At the r2SCAN+D3(BJ)-ATM level, tetragonal La₃O₄At in P4/mmm, No. 123 shows a lowest ω_opt(Γ) (< 0 if imaginary) of 39.01 1/cm, an average high-frequency dielectric constant of 4.637, a polarization-averaged long-wavelength refractive index of 2.153 and a refractive index difference ne − no of -0.168.

At the MACE-MPA-0 (machine-learned potential) level, tetragonal Ti₆Nb₄CoPd in I4/mmm, No. 139 (+1% (110) biaxial strain) shows a lowest ω_opt(Γ) (< 0 if imaginary) of 70.68 1/cm.

At the hybrid DFT (HSE06) level, monoclinic K₂CdGeS₄ in C2, No. 5 shows a cell volume per atom of 27.6 Å^3/atom.

According to hybrid DFT (HSE06), hexagonal Sc₂N in P6₃mc, No. 186 (remark: doubtful: it includes the strain energy of another functional's geometry) has a formation energy of -1.36 eV/atom.